Calculated properties

beta-KTe by HSE → calculated band gap 1.45 eV
monoclinic AlTaO4 (space group P2/c) by G0W0 with spin-orbit coupling → calculated band gap 5.93 eV
hexagonal MoSi2P4 (space group P6_3/mmc) by r2SCAN+rVV10 → calculated band gap 0.81 eV
cubic CsSnBr3 (space group Pm-3m) by evGW0 → calculated band gap 1.27 eV